Calculated properties

According to DFT (LDA), the (100) surface of CaZn3Al (space group I4mm) (10.4 Å film) (remark: doubtful: it includes the strain energy of another functional's geometry) has a surface energy γ of 1.11 J/m^2.